Calculated properties

Calculations on a surface Ru atom (bonded to 6 Al and 4 Ru, and to S of the adsorbate; 0.1 Å above the adsorbate-free surface's top heavy atom; one of 2 alike) beside intact adsorbed H2S on bare RuAl(110) (coverage 1.00 per nm²) with RPBE ΔSCF on r2SCAN+rVV10 geometries (remark: its lab check passed, but had no case like this; at best metastable, as a reacted form is lower) yield a Ru 3d5/2 BE shift from the substrate signal of 0.16 eV.